Computed values

crystal; space group; system; method; work function [eV]
RbNa3Hg4; Pmma; (010) slab; r2SCAN; 1.84
LaIrCu; Imma; (001) slab; r2SCAN; 2.97
Sr5Ti5O13; P-1; (10-1) slab; r2SCAN; 2.87
NiZnSb; F-43m; (110) slab, ISPIN = 1; r2SCAN; 4.69
cubic perovskite SrNbO3; Pm-3m; (100) slab; r2SCAN; 2.50
Y2AlGe3; Pnma; (211) slab; r2SCAN; 3.79
Mn5Ga2Si; Cmcm; (001) slab; r2SCAN; 4.05
ScCrC2; Pmmn; (101) surface; r2SCAN; 3.40
GdPd; Cmcm; (111) slab; r2SCAN; 3.30
Ta3Sn; Pm-3n; (211) surface; r2SCAN; 4.01
HoCoGe3; Cmmm; (131) slab, ISPIN = 1; r2SCAN; 4.16
Mg7Au2In; P4/mmm; (111) slab; r2SCAN+rVV10; 4.01